| Crystal | Case | Functional | Remark | Transition level above valence band of Si0.75Ge0.25 (0/-1) [eV] |
|---|---|---|---|---|
| Si dangling bond (backed by three Si) with Al in place of the Si near the interface of SiO2 on Si0.75Ge0.25(001) strained to Si | d_int = 0.8 Å (in Si0.75Ge0.25, from interface #2) | TASK | one site in one model; one charge is only metastable; the same calculation in HSE06 missed its lab check | 0.99 |